Computed values

Ni4SnSiO8 (F-43m); rSCAN (remark: doubtful: it includes the strain energy of another functional's geometry); mixing energy relative to Ni2SiO4 and Ni2SnO4 in the Fd-3m structure 22.87 meV/atom